CdZn4S4Se (R3m, rhombohedral) was studied in MACE-MPA-0 (machine-learned potential), where its Hill shear modulus equals 25.82 GPa, its isotropic Young's modulus in the Voigt–Reuss–Hill (VRH) scheme equals 67.87 GPa, its elastic constant C11 equals 96.72 GPa, its elastic constant C12 equals 46.40 GPa, its elastic constant C13 equals 36.03 GPa and its elastic constant C33 equals 119.4 GPa.